Computed values

We ran rev-vdW-DF2 on the reaction Al(Me-amd)* → Al* + Me-amd* on Co(0001) (Me-amd: N,N'-dimethylacetamidinate) and found that its Al–N distance in the transition state, breaking bond is 2.78 Å, its transition-state imaginary-mode wavenumber with immobile slab atoms, sign dropped is 98 cm^-1, its net Bader charge of the adsorbate at the transition state is 0.35 e and its E_ZPE(TS) − E_ZPE(IS) is -0.02 eV.